Calculated properties

Within HSE, the Mg3Pd2RhY3 (10-10) surface (P-62m) (6.3 Å slab) (remark: doubtful) is found to have an electronic density of states near the Fermi level (within about 0.2 eV) of 0.550 states/eV per atom.